Computed values

DFT-r2SCAN predicts that CaNiAl4Ge2 (R-3m, No. 166) (in the CaAuAl4Ge2 lattice) has a calculated energy band gap of 0.00 eV.
MACE-MPA-0+D3(BJ) (machine-learned potential) predicts that AlAsSe (P2_1/m, No. 11) has an E_f of -0.48 eV/atom.